First-principles data

HfRhCuGa (F-43m, No. 216) was studied in r2SCAN, where its states at the Fermi level equals 0.54 per eV per atom.